First-principles data

With one-shot HSE06 on r²SCAN+rVV10 orbitals and geometries, we obtain for a polar o-phase (Pca21) ZrO2 (001) film with 6 layers of metal ions and vacuum on both sides (polar c axis, 1×2 supercell, 3 OH⁻ adsorbed on the positive surface and as many H⁺ on the negative surface per 53 Å² cell) (remark: this method missed its lab check; sensitive to the arrangement of H; the k-mesh can miss a band edge) an ionisation energy from the bulk band edge (polarisation's positive face) of 7.99 eV and an ionisation energy from the bulk band edge (polarisation's negative face) of 7.47 eV. Calculations on a polar o-phase (Pca21) Hf0.5Zr0.5O2 (100) film with 4 layers of metal ions and vacuum on both sides (adsorbate-free, polar along c, Hf and Zr ordered in alternate layers) with HSE06 on r²SCAN+rVV10 geometries (remark: not checked against measurements; it may have no barrier to the lower form; only metastable; the k-mesh can miss a band edge) yield an ionization potential of the positively poled surface of 8.27 eV, an IP on the negative side of the polarization of 8.32 eV, an EA (positive polar face) of 3.09 eV, an electron affinity χ of the negatively poled surface of 3.13 eV and a calculated band gap (counting any surface states) of 5.19 eV. With r²SCAN+rVV10, we obtain for a vacuum-separated HfO2 (110) slab containing 4 cation layers and constructed from the monoclinic structure (space group P21/c) (bare surfaces) (remark: not checked against measurements; the k-mesh can miss a band edge) an IP (average of both sides) of 6.23 eV, a mean of the top- and bottom-surface EAs of 1.85 eV and a calculated band gap (counting any surface states) of 4.39 eV. With one-shot HSE06 on r²SCAN+rVV10 orbitals and geometries, we obtain for a free-standing (110) film of 3 cation layers cut from zinc blende (F-43m) AlN (indices defined for lattice constants 4.4, 4.4, 4.4 Å, nothing adsorbed) (remark: not checked against measurements; the k-mesh can miss a band edge) an IP (average of both sides) of 5.94 eV, a mean of the top- and bottom-surface EAs of 3.16 eV and a calculated band gap (counting any surface states) of 2.78 eV. Calculations on a substrate-free brookite-type TiO2 film ((001) orientation, 6 cation layers) (H2O adsorbed on both surfaces at 5 per 50 Å² each, indexed to lattice parameters 9.2, 5.4 and 5.1 Å) with one-shot HSE06 on r²SCAN+rVV10 orbitals and geometries (remark: this method missed its lab check; some molecules are loosely bound and turn easily; sensitive to the arrangement of H; the k-mesh can miss a band edge) yield an ionization energy from the bulk VBM at the surface with the higher vacuum level of 7.41 eV and a depth of the bulk valence band maximum below the lower of the two surface vacuum levels of 6.67 eV.